{"compound": "Sn(110)/Cu₃Sn(021) junction", "method": "r2SCAN+rVV10", "work of interfacial separation [J/m²]": 1.48, "closest atomic contact across the interface [Å]": 2.58, "work function of the film minus that of the substrate [eV]": 0.0309}
{"compound": "MoSe₂(0001)/CsPbCl₃(100) stack", "method": "r2SCAN+rVV10 with HSE06 band edges", "valence-band offset (film minus the substrate) [eV]": -0.548, "conduction-band offset (film minus the substrate) [eV]": -0.699}
{"compound": "SrSe(100) covered by δ-NbN(100)", "method": "r2SCAN+rVV10 with HSE06 band edges", "remark": "this method failed a lab check: a barrier's change between two metals on one substrate", "n-type Schottky barrier [eV]": 0.608, "p-type Schottky barrier [eV]": 2.33}
{"compound": "orthorhombic Mg₂ZnS₃", "space_group": "Cmc2₁", "method": "derived from HSE06 and from an estimate of the branch point (r2SCAN+rVV10)", "shifted charge neutrality level (CNL) relative to the CBM [eV]": -1.813}
{"compound": "Hf₃Nb electrode on a-HfO₂", "method": "r2SCAN meta-GGA", "remark": "a learned potential made the glass; this method failed a lab check: effective work function on HfO₂", "effective gate work function φm,eff [eV]": 3.57}
{"compound": "Ag(110)/InS(010) junction", "method": "r2SCAN+rVV10", "closest atomic contact across the interface [Å]": 2.49, "potential step due to the interface dipole [eV]": -1.89}
{"compound": "AlGa₃N₄(010) [wurtzite (11-20)] covered by LaS(100)", "method": "r2SCAN+rVV10 with HSE06 band edges", "remark": "this method failed a lab check: a barrier's change between two metals on one substrate", "n-type Schottky barrier [eV]": 0.960, "p-type Schottky barrier [eV]": 2.77}
{"compound": "Zr(101̄0)/GeAsSe(001) junction", "method": "r2SCAN+rVV10", "closest atomic contact across the interface [Å]": 2.61, "potential step due to the interface dipole [eV]": -0.967}
{"compound": "Cmce BaSiN2(010) on Amm2 BaTiO3(010)", "method": "r2SCAN+rVV10", "work of interfacial separation [J/m²]": 0.551, "closest atomic contact across the interface [Å]": 2.68, "potential step due to the interface dipole [eV]": -1.53}
{"compound": "P63/mmc Sm(0001) on Pm-3m TmTl(110)", "method": "r2SCAN+rVV10", "work of interfacial separation [J/m²]": 1.99, "closest atomic contact across the interface [Å]": 3.08, "work function of the film minus that of the substrate [eV]": -0.523}
{"compound": "TiSi₂(111) (Fddd)/hexagonal NbN(101̄1) junction", "method": "r2SCAN+rVV10", "work of interfacial separation [J/m²]": 3.08, "closest atomic contact across the interface [Å]": 1.90, "work function of the film minus that of the substrate [eV]": 0.945}
{"compound": "Be₂C(111) covered by Zr₂Ni(110)", "method": "r2SCAN+rVV10 with HSE06 band edges", "remark": "this method failed a lab check: a barrier's change between two metals on one substrate", "n-type Schottky barrier [eV]": 1.32, "p-type Schottky barrier [eV]": 0.585}